Sr2ScRuO6 (Fm-3m) was studied in SevenNet-0 (machine-learned potential) (remark: not the ground state), where its volume equals 13.1 Å³ per atom.